Simulation summary

compound, space group, case, method, result
Zn2SiTe4, I-42m, -, "AMSET without the carriers' screening of phonons (r2SCAN's bands fitted to HSE06's, with spin-orbit coupling)", "μn at 600 K from AMSET 25 cm2/V·s; (S²σ)_max (n-type, T = 600 K, AMSET) 7.3 μW/(cm K²); Seebeck coefficient calculated with AMSET at 600 K and an electron concentration of 10¹⁹ cm⁻³ -334 μV K⁻¹; ZT at optimal n-type doping (T = 600 K, assumed κL) 0.33; μe (AMSET, 600 K, second-best axis) 24 cm2/V·s; polar optical phonon scattering rate of electrons in the pure crystal at 600 K 100.8 per ps"
OsSbTe, "P2₁/c, no. 14", -, "AMSET without the carriers' screening of phonons (r2SCAN's bands fitted to HSE06's, with spin-orbit coupling)", "μn at 600 K from AMSET 7 cm2/V·s; (S²σ)_max (n-type, T = 600 K, AMSET) 16.6 μW/(cm K²); Seebeck coefficient calculated with AMSET at 600 K and an electron concentration of 10¹⁹ cm⁻³ -475 μV K⁻¹; ZT at optimal n-type doping (T = 600 K, assumed κL) 0.51; μe (AMSET, 600 K, second-best axis) 5 cm2/V·s; polar optical phonon scattering rate of electrons in the pure crystal at 600 K 108.4 per ps"
aragonite (CaCO₃), -, -, "AMSET without the carriers' screening of phonons (r2SCAN's bands fitted to HSE06's, with spin-orbit coupling)", "μn at 600 K from AMSET 2 cm2/V·s; (S²σ)_max (n-type, T = 600 K, AMSET) 1.0 μW/(cm K²); Seebeck coefficient calculated with AMSET at 600 K and an electron concentration of 10¹⁹ cm⁻³ -357 μV K⁻¹; ZT at optimal n-type doping (T = 600 K, assumed κL) 0.06; μe (AMSET, 600 K, second-best axis) 2 cm2/V·s; polar optical phonon scattering rate of electrons in the pure crystal at 600 K 706.2 per ps"
Ag₂SiSe₃, "Cmc2₁, no. 36", -, "AMSET without the carriers' screening of phonons (r2SCAN's bands fitted to HSE06's, with spin-orbit coupling)", "μn at 600 K from AMSET 112 cm2/V·s; Seebeck coefficient calculated with AMSET at 600 K and an electron concentration of 10¹⁹ cm⁻³ -177 μV K⁻¹; μe (AMSET, 600 K, second-best axis) 98 cm2/V·s; polar optical phonon scattering rate of electrons in the pure crystal at 600 K 78.6 per ps; polar optical phonon (POP) fraction of intrinsic electron scattering at 600 K 93 %; n-type power factor anisotropy at 600 K (AMSET, best-axis peak over worst-axis value at the same doping) 1.9"
Hg₂MgTe₃, "Imm2, no. 44", "temperature: 600, bands: hse06, carriers: electrons, doping: 19", "AMSET without the carriers' screening of phonons (r2SCAN's bands fitted to HSE06's, with spin-orbit coupling)", "μn at 600 K from AMSET 257 cm2/V·s; μe (AMSET, 600 K, second-best axis) 238 cm2/V·s; polar optical phonon (POP) fraction of intrinsic electron scattering at 600 K 97 %; polar optical phonon scattering rate of electrons in the pure crystal at 600 K 72.6 per ps; μe (n = 10¹⁹ cm⁻³, 600 K, AMSET) 180 cm2/V·s; σ (AMSET, ne = 10¹⁹ cm⁻³, T = 600 K) 288 S/cm"
GaMg₂PN₄, "Pmn2₁, no. 31", -, "AMSET without the carriers' screening of phonons (r2SCAN's bands fitted to HSE06's, with spin-orbit coupling)", "μn at 600 K from AMSET 55 cm2/V·s; (S²σ)_max (n-type, T = 600 K, AMSET) 2.8 μW/(cm K²); Seebeck coefficient calculated with AMSET at 600 K and an electron concentration of 10¹⁹ cm⁻³ -213 μV K⁻¹; ZT at optimal n-type doping (T = 600 K, assumed κL) 0.15; μe (AMSET, 600 K, second-best axis) 50 cm2/V·s; polar optical phonon scattering rate of electrons in the pure crystal at 600 K 80.0 per ps"
Bi₂SeS₂, "R3̄m, no. 166", -, "AMSET without the carriers' screening of phonons (r2SCAN's bands fitted to HSE06's, with spin-orbit coupling)", "μn at 600 K from AMSET 68 cm2/V·s; (S²σ)_max (n-type, T = 600 K, AMSET) 4.1 μW/(cm K²); Seebeck coefficient calculated with AMSET at 600 K and an electron concentration of 10¹⁹ cm⁻³ -201 μV K⁻¹; ZT at optimal n-type doping (T = 600 K, assumed κL) 0.21; μe (AMSET, 600 K, second-best axis) 96 cm2/V·s; polar optical phonon scattering rate of electrons in the pure crystal at 600 K 118.8 per ps"
monticellite (CaMgSiO4), Pnma, -, "AMSET without the carriers' screening of phonons (r2SCAN's bands fitted to HSE06's, with spin-orbit coupling)", "μn at 600 K from AMSET 12 cm2/V·s; (S²σ)_max (n-type, T = 600 K, AMSET) 1.4 μW/(cm K²); Seebeck coefficient calculated with AMSET at 600 K and an electron concentration of 10¹⁹ cm⁻³ -253 μV K⁻¹; ZT at optimal n-type doping (T = 600 K, assumed κL) 0.08; μe (AMSET, 600 K, second-best axis) 13 cm2/V·s; polar optical phonon scattering rate of electrons in the pure crystal at 600 K 291.6 per ps"
AgCsTe₃, "C2/c, no. 15", -, "AMSET without the carriers' screening of phonons (r2SCAN's bands fitted to HSE06's, with spin-orbit coupling)", "μn at 600 K from AMSET 93 cm2/V·s; Seebeck coefficient calculated with AMSET at 600 K and an electron concentration of 10¹⁹ cm⁻³ -223 μV K⁻¹; μe (AMSET, 600 K, second-best axis) 86 cm2/V·s; polar optical phonon scattering rate of electrons in the pure crystal at 600 K 65.1 per ps; polar optical phonon (POP) fraction of intrinsic electron scattering at 600 K 93 %; σ (AMSET, ne = 10¹⁹ cm⁻³, T = 600 K) 112 S/cm"
In₂Ba₄Te₂Se₅, "Imm2, no. 44", "temperature: 600, bands: hse06, carriers: electrons, doping: 19", "AMSET without the carriers' screening of phonons (r2SCAN's bands fitted to HSE06's, with spin-orbit coupling)", "μn at 600 K from AMSET 11 cm2/V·s; μe (AMSET, 600 K, second-best axis) 6 cm2/V·s; polar optical phonon (POP) fraction of intrinsic electron scattering at 600 K 96 %; polar optical phonon scattering rate of electrons in the pure crystal at 600 K 364.5 per ps; μe (n = 10¹⁹ cm⁻³, 600 K, AMSET) 10 cm2/V·s; σ (AMSET, ne = 10¹⁹ cm⁻³, T = 600 K) 16 S/cm"
delafossite GaCuO₂, -, -, "AMSET without the carriers' screening of phonons (r2SCAN's bands fitted to HSE06's, with spin-orbit coupling)", "μn at 600 K from AMSET 34 cm2/V·s; (S²σ)_max (n-type, T = 600 K, AMSET) 3.8 μW/(cm K²); Seebeck coefficient calculated with AMSET at 600 K and an electron concentration of 10¹⁹ cm⁻³ -263 μV K⁻¹; ZT at optimal n-type doping (T = 600 K, assumed κL) 0.19; μe (AMSET, 600 K, second-best axis) 31 cm2/V·s; polar optical phonon scattering rate of electrons in the pure crystal at 600 K 98.7 per ps"
InZnAsTe, "R3m, no. 160", -, "AMSET without the carriers' screening of phonons (r2SCAN's bands fitted to HSE06's, with spin-orbit coupling)", "μn at 600 K from AMSET 928 cm2/V·s; Seebeck coefficient calculated with AMSET at 600 K and an electron concentration of 10¹⁹ cm⁻³ -95 μV K⁻¹; μe (AMSET, 600 K, second-best axis) 1046 cm2/V·s; polar optical phonon scattering rate of electrons in the pure crystal at 600 K 23.4 per ps; polar optical phonon (POP) fraction of intrinsic electron scattering at 600 K 95 %; n-type power factor anisotropy at 600 K (AMSET, best-axis peak over worst-axis value at the same doping) 1.4"